At the PBEsol level, MgCdSi2As4 (I-4, No. 82) (uniaxially strained by +2.4% along [110], zero transverse strain) (remark: without LO-TO splitting) shows a highest zone-center phonon frequency of 378 cm-1.

At the r2SCAN level, Li2Sc2STe3 (C2, No. 5) (in the Li2In2STe3 lattice) (remark: without LO-TO splitting) shows a highest zone-center phonon frequency of 332 cm-1.

At the HSE06 level, TaVWRu (P4mm) (-1.5% uniaxial strain along [110]) (remark: without LO-TO splitting) shows a highest zone-center phonon frequency of 324 cm-1.

According to HISS, Zr5Ga (P4/mmm, No. 123) (remark: without LO-TO splitting) has a highest zone-center phonon frequency of 210 cm-1.

At the vdW-DF3-opt1 level, TlYTe2 (R3m, No. 160) (remark: without LO-TO splitting) shows a highest zone-center phonon frequency of 176 cm-1.

At the r2SCAN level, hcp Ni (P6_3/mmc, No. 194) (remark: without LO-TO splitting) shows a highest zone-center phonon frequency of 290 cm-1.

At the PET-MAD-S 1.6 (machine-learned potential) level, ordered Ge2.5Sn0.5N4 (R-3m, No. 166) (remark: without LO-TO splitting) shows a highest zone-center phonon frequency of 822 cm-1.

At the r2SCAN level, Ga7P4As3 (R3m) (remark: without LO-TO splitting) shows a highest zone-center phonon frequency of 382 cm-1.